Task: estimate the HISS result for an O vacancy near the interface of a SiO2 layer on the polar faces of GaN (3.0 Å into the amorphous SiO2 from interface 1, the Ga face, (0001), of GaN against SiO2, total charge 0, reaction: among the atoms of Si-Si + HF, a step that breaks Ga-F, Si-Si and O-H and forms Ga-H, Si-F and Si-F) (remark: one path at one site in one model; a more direct path may be much lower; more than one step, with one saddle converged; not checked against measurements).
Answer: transition-state energy, ETS, with the bare neutral site and HF in the gas phase as the energy zero 0.35 eV